- spinel CdAl2S4 in Fd-3m, neutral S vacancy, S-rich: r2SCAN+rVV10 formation enthalpy 3.29 eV